DFT results

Al (Fm-3m), cleavage through a sheet of Zn on Al sites in the (111) plane, 3.63 Zn per nm² or 1 per 4 primitive cells of the plane, neutral cell, cut between atomic planes 2.30 Å apart / r²SCAN / rigid separation energy (at a rigid opening of 0.25 Å) 0.161 J/m² / rigid separation energy (at a rigid opening of 0.45 Å) 0.408 J/m² / rigid separation energy (at a rigid opening of 0.49 Å) 0.461 J/m² / rigid separation energy (at a rigid opening of 0.65 Å) 0.669 J/m² / rigid separation energy (at a rigid opening of 0.9 Å) 0.954 J/m² / rigid separation energy (at a rigid opening of 1.4 Å) 1.346 J/m²
Fe (Im-3m), (110) cleavage with Ge replacing Fe atoms at the fracture plane, 4.55 Ge atoms/nm² (1 per 4 primitive surface cells), charge-neutral supercell, cleaved between atomic layers 1.97 Å apart / GGA-PBEsol / rigid separation energy (at a rigid opening of 0.25 Å) 0.410 J/m² / rigid separation energy (at a rigid opening of 0.45 Å) 1.049 J/m² / rigid separation energy (at a rigid opening of 0.53 Å) 1.329 J/m² / rigid separation energy (at a rigid opening of 0.65 Å) 1.748 J/m² / rigid separation energy (at a rigid opening of 0.9 Å) 2.554 J/m² / rigid separation energy (at a rigid opening of 1.4 Å) 3.719 J/m²
AlN (P63mc), cleavage through a sheet of interstitial H in the (10-10) plane, wurtzite structure, 3.24 H per nm² or 1 per 2 primitive cells of the plane, neutral cell, cut between atomic planes 1.79 Å apart, with Al and N outermost on both sides / r²SCAN / rigid separation energy (at a rigid opening of 0.25 Å) 0.544 J/m² / rigid separation energy (at a rigid opening of 0.45 Å) 1.334 J/m² / rigid separation energy (at a rigid opening of 0.65 Å) 2.145 J/m² / rigid separation energy (at a rigid opening of 0.9 Å) 3.035 J/m² / rigid separation energy (at a rigid opening of 1.4 Å) 4.245 J/m² / rigid separation energy (at a rigid opening of 2.2 Å) 5.052 J/m²
TiSi2 (Fddd), cleavage fracture on (010) planes, C54 phase, b < a < c, cleaved at the 1.20 Å interlayer spacing, both surfaces terminated by Ti and Si / r²SCAN / rigid separation energy (at a rigid opening of 0.15 Å) 0.128 J/m² / rigid separation energy (at a rigid opening of 0.3 Å) 0.450 J/m² / rigid separation energy (at a rigid opening of 0.45 Å) 0.881 J/m² / rigid separation energy (at a rigid opening of 0.6 Å) 1.362 J/m² / rigid separation energy (at a rigid opening of 0.8 Å) 2.010 J/m² / rigid separation energy (at a rigid opening of 1.05 Å) 2.740 J/m²